formula	method	remark	static k value
amorphous Sn39In31Si30 oxide	r²SCAN	a learned potential made the glass	11.0
melt-quenched amorphous Si0.6Ca0.4O1.6	r²SCAN	a learned potential made the glass	8.24